Computed values

GaSb (F-43m), in shear on (110) along [001], other stresses relaxed by DFT (r2SCAN) → strain energy (at 1.4% shear strain) 0.8 meV/atom, strain energy (at 3.5% shear strain) 4.8 meV/atom, strain energy (at 7% shear strain) 19.1 meV/atom, strain energy (at 10.5% shear strain) 42.8 meV/atom, strain energy (at 14% shear strain) 75.5 meV/atom, strain energy (at 17.5% shear strain) 116.2 meV/atom
diamond-cubic Ge, complex formed by oxygen at an interstitial site and a substitutional boron atom, at the measured lattice, charge -1, C1 but nearly Cs symmetry, local vibrational mode: the highest of 5, shared by the defect's O and B by DFT-PBEsol → harmonic wavenumber (64-site cell, one k-point) 1140 cm-1
lone V adatom on Cl/Si(111) with every first-layer Si atom bearing one Cl by DFT-PBEsol (remark: the same calculation in r2SCAN+rVV10 missed its lab check on barriers; the adatom is metastable, as it's lower once it enters or rearranges the surface; it may sink or react before it hops) → hopping diffusion barrier in the easiest direction 0.633 eV
product complex of the gas-phase protolysis Ni(EtCp)2 + CH3OH → Ni(CH3O)(EtCp) + EtCpH, triplet; EtCpH: 1-ethylcyclopentadiene by r2SCAN-D4//ωB97X-D3(BJ) (remark: not checked against measurements) → enthalpy at 298 K relative to the separated reactants 45.5 kJ/mol
neutral Si–Ge bond hydrolysis in SiH2(GeH3)–GeH3 (SiGe cluster model) in water, 1 further explicit water, in pure water, direct path with no adduct by ωB97M-V/C-PCM//B3LYP-D4 (remark: this method missed its lab check) → Gibbs energy of the reactant complex relative to the separated reactants (25 °C) 32.4 kJ/mol, Gibbs energy of the transition state relative to the separated reactants (Si-O forms, Si-Ge breaks and H transfer, 25 °C) 143.4 kJ/mol, Gibbs energy of the product complex relative to the separated reactants (25 °C) -31.1 kJ/mol
gas-phase dissociative ionization e⁻ + VH(vinyl)3 → VH(vinyl)2 + C2H3⁺ + 2 e⁻ by B2GP-PLYP-D3(BJ)//ωB97X-D3(BJ) (remark: not checked against measurements) → thermochemical threshold energy at 0 K 10.94 eV
amorphous Ga-Zn oxide (Ga:Zn = 1:2), Zn atom (with a share of the trapped electrons; neighbours O at 2.00, 2.01 and 2.03 Å; nearest metal Zn at 2.53 Å; 4.54 Å from the defect) at interstitial H (charge -1; as a hydroxyl; nearest metals Zn at 2.4 Å, Ga at 2.6 Å, Zn at 2.6 Å, Ga at 2.6 Å and Zn at 3.0 Å) by r2SCAN ΔSCF (remark: not checked against measurements; a learned potential made the glass; metals trap two of the electrons, and in HSE06 such forms are almost never as stable as charge +1; without the cell's charged background, about 0.2 eV higher per unit of positive charge) → core-level Zn 2p binding-energy shift (relative to its element's mean in the defect-free film) -0.34 eV
β-Si3N4, complex formed by titanium replacing silicon and magnesium replacing silicon, net magnetization 0 μB (q = 0), 1 μB (q = -1), metastable geometry for q = -1 by r2SCAN + one-dimensional multiphonon theory with HSE06 coupling (remark: the spin is unsure; one vibration describes it poorly; the carrier changes its orbital on the way; the carrier moves to other atoms on the way, and a lower barrier may exist; such values missed their lab check badly, and real capture can be far faster) → direct multiphonon capture cross-section at 300 K (electron capture at charge 0) 8.1e-21 cm²
NH3* → NH2* + H* on Mo(321) precovered with 1.2 C6H6/nm², simulation cell of 1.67 nm² in the surface plane by harmonic transition-state theory on RPBE//rev-vdW-DF2 → log10 of the forward rate constant in s⁻¹ (200 °C) 6.7, log10 of the forward rate constant in s⁻¹ (300 °C) 7.7, log10 of the forward rate constant in s⁻¹ (400 °C) 8.3, log10 of the backward rate constant in s⁻¹ (300 °C, per site at unit coverages) -4.4
amorphous In-Ga-O with In:Ga = 1:2, O atom (neighbours Ga at 1.83 Å (which has 4 O), In at 2.04 Å (5 O), In at 2.12 Å (5 O); 2.56 Å from the defect) at interstitial H (charge -1; as H on metal; nearest metals Ga at 1.7 Å, In at 1.9 Å, Ga at 3.1 Å, Ga at 3.2 Å and In at 3.2 Å) by DFT (r2SCAN) (remark: such values missed their lab check; a learned potential made the glass; usually not the lowest form at this charge; includes a lasting rearrangement of the glass) → quadrupole coupling C_Q of ¹⁷O 5.50 MHz, field-gradient asymmetry η 0.34
β-Ga2O3 (C2/m), Ca on Ga's site next to Hf on Ga's site, charge 0, on the Ga site with 6 O at 1.94 to 2.07 Å, atom: Ca with 6 O at 2.16 to 2.35 Å, part of the defect by PBEsol ΔSCF on r2SCAN geometries (remark: such values missed their lab check, which had only other elements) → core-level Ca 2p binding-energy shift (relative to Ca on Ga's site at charge -1) 0.48 eV
nitrided SiO2 on Si0.75Ge0.25(110) strained to Si, O atom (bonded to 2 Si at 1.62 Å with an angle of 128°; 3.1 Å from the defect's centre; 2.1 Å into the amorphous SiO2 from the interface) at an N dangling bond (backed by two Si) with O in place of the N (charge 0; 0.1 Å into the amorphous SiO2 from the interface) in a stack by HSE06 ΔSCF (remark: atoms' shifts narrowly missed their lab check; one small model of the interface) → core-level O 1s binding-energy shift (relative to the same atom without the defect) -0.26 eV